First-principles data

At the GGA-PBEsol level, the point defect Pb_Ga in LaRhGa (space group P4/nmm) (on 1 of 8 sublattice sites) shows an average DOS within approximately ±0.4 eV of the Fermi level of 0.708 states/eV per atom.
According to SG4, the point defect Cu_Au in Ti6PtAu (space group Pm-3) (on 1 of 4 sublattice sites) has an average DOS within approximately ±0.4 eV of the Fermi level of 1.215 states/eV per atom.
According to HSE, BaHg2 (space group Imma) has an average DOS within approximately ±0.4 eV of the Fermi level of 0.635 states/eV per atom.
According to TASK, the point defect I_S in Sc4PSe2S (space group P2/m) (on 1 of 4 sublattice sites) has an average DOS within approximately ±0.4 eV of the Fermi level of 0.459 states/eV per atom.
At the AM05 level, ZrCr5MoP4 (space group Amm2) shows an average DOS within approximately ±0.4 eV of the Fermi level of 1.014 states/eV per atom, a spin polarization near EF of 10.75 % and a highest spin moment of any atom of 0.479 μ_B.
At the r²SCAN level, a neutral P vacancy (site 2 of 4) in Hf3ZrP4 (space group P3m1) (32-atom cell) shows an average DOS within approximately ±0.4 eV of the Fermi level of 0.330 states/eV per atom.
According to r2SCAN+D3(BJ)-ATM, TiAl2 (space group Cmmm) has an average DOS within approximately ±0.4 eV of the Fermi level of 0.432 states/eV per atom.
At the r2SCAN+SOC level, BaSrAg2Zn2 (space group P-3m1) shows an average DOS within approximately ±0.4 eV of the Fermi level of 0.646 states/eV per atom.
According to BEEF-vdW, TiMnCu4Ga2 (space group P4/mmm) has an average DOS within approximately ±0.4 eV of the Fermi level of 0.382 states/eV per atom, a spin polarization near EF of 5.40 % and a highest spin moment of any atom of 3.537 μ_B.
According to GGA-PBEsol, the point defect B_i^{×} in Y8Bi3SbTe4 (space group R-3m) (32-atom simulation cell) has an average DOS within approximately ±0.4 eV of the Fermi level of 0.402 states/eV per atom.
According to r2SCAN+SOC, a neutral Zr-on-Al antisite in Zr4GaAl (space group P4/mcc) (24-atom cell) has an average DOS within approximately ±0.4 eV of the Fermi level of 0.906 states/eV per atom.
At the HSE level, the point defect Co_Pt (next to 8 Al and 2 Cu) in RuPt2CuAl8 (space group P422) (on 1 of 8 sublattice sites) (remark: doubtful: the cells may differ in a second way, such as a distortion that only some of them made, so their differences needn't come from the stated change) shows an average DOS within approximately ±0.4 eV of the Fermi level of 0.302 states/eV per atom.
At the BLYP level, La4PSb3 (space group Cmmm) shows an average DOS within approximately ±0.4 eV of the Fermi level of 0.181 states/eV per atom.
At the LAK level, the point defect V_Al^{×} (13-fold site) in Co3CuAl4 (space group P4/mmm) (32-atom simulation cell) shows an average DOS within approximately ±0.4 eV of the Fermi level of 0.333 states/eV per atom.
According to GGA-PBEsol, the point defect H_i^{×} in D019 Mg3Y (24-atom simulation cell) has an average DOS within approximately ±0.4 eV of the Fermi level of 0.700 states/eV per atom.
According to DFT-LDA, the point defect N_i^{×} in ordered Mg0.5Zn0.5Pd (space group I4/mmm) (32-atom simulation cell) has an average DOS within approximately ±0.4 eV of the Fermi level of 0.255 states/eV per atom.
At the HISS level, the point defect V_O^{×} in Zr6AlO (space group R-3) (32-atom simulation cell) shows an average DOS within approximately ±0.4 eV of the Fermi level of 0.643 states/eV per atom.
According to vdW-DF3-opt1, TaTi2WMo2 (space group P4/mmm) has an average DOS within approximately ±0.4 eV of the Fermi level of 1.275 states/eV per atom.
At the rVV10 level, the point defect Au_i^{×} in AuSe6Br2 (space group P-1) (27-atom simulation cell) (remark: doubtful: the average over energy may be far from the value at the Fermi level itself, and can even change the other way) shows an average DOS within approximately ±0.4 eV of the Fermi level of 0.301 states/eV per atom.
According to HSE, the point defect As_Al^{×} in In5AlAs6 (space group P-1) (48-atom simulation cell) has an average DOS within approximately ±0.4 eV of the Fermi level of 0.417 states/eV per atom.
According to vdW-DF-cx, Y2Si3 (space group C2/m) has an average DOS within approximately ±0.4 eV of the Fermi level of 0.306 states/eV per atom.
According to HSE, a neutral vanadium-on-Ir antisite defect in V7Ir (space group I4/mmm) (32-atom simulation cell) has an average DOS within approximately ±0.4 eV of the Fermi level of 0.895 states/eV per atom.
At the HSE level, YCuSi (space group P63/mmc) shows an average DOS within approximately ±0.4 eV of the Fermi level of 0.267 states/eV per atom.
At the HSE level, a neutral La interstitial in La4PdAg3 (space group Pmm2) (32-atom cell) shows an average DOS within approximately ±0.4 eV of the Fermi level of 0.763 states/eV per atom.
At the r²SCAN level, Sc substituting for Fe (next to 4 Fe and 4 Ge) in Fe2CoGe (space group F-43m) (1 in 16) shows an average DOS within approximately ±0.4 eV of the Fermi level of 0.568 states/eV per atom, a spin polarization near EF of -31.92 %, a net spin magnetization integrated over the cell of 45.12 μ_B and a highest spin moment of any atom of 2.919 μ_B.
At the r²SCAN level, a neutral Ti vacancy (site 3 of 3) in NbTi3O8 (space group Pmm2) (24-atom cell) shows an average DOS within approximately ±0.4 eV of the Fermi level of 0.353 states/eV per atom.
At the r²SCAN level, a neutral Ga vacancy (next to 2 Ga) in Sr3PdGa3 (space group P-1) (28-atom cell) shows an average DOS within approximately ±0.4 eV of the Fermi level of 0.662 states/eV per atom.
At the r²SCAN level, the point defect Ti_Sn in NiAs-type SnCu (space group P63/mmc) (on 1 of 16 sublattice sites) shows an average DOS within approximately ±0.4 eV of the Fermi level of 0.377 states/eV per atom, a spin polarization near EF of 9.77 %, a net spin magnetization integrated over the cell of 1.642 μ_B and a highest spin moment of any atom of 1.144 μ_B.
At the r²SCAN level, Ta5WC6 (space group C2/m) shows an average DOS within approximately ±0.4 eV of the Fermi level of 0.328 states/eV per atom.
At the SCAN+rVV10 level, the point defect I_S (site 2 of 6) in NbW3S6Te2 (space group P3m1) (on 1 of 18 sublattice sites) shows an average DOS within approximately ±0.4 eV of the Fermi level of 0.217 states/eV per atom.
At the GGA-PBEsol level, the point defect Rh_Sc (8-fold site) in Sc5Si3 (space group P63/mcm) (on 1 of 20 sublattice sites) shows an average DOS within approximately ±0.4 eV of the Fermi level of 0.702 states/eV per atom.
At the GGA-PBEsol level, Co substituting for Si in Fe5Si3 (space group P63/mcm) (1 in 12) shows an average DOS within approximately ±0.4 eV of the Fermi level of 0.885 states/eV per atom, a spin polarization near EF of -30.56 %, a net spin magnetization integrated over the cell of 32.82 μ_B and a highest spin moment of any atom of 2.179 μ_B.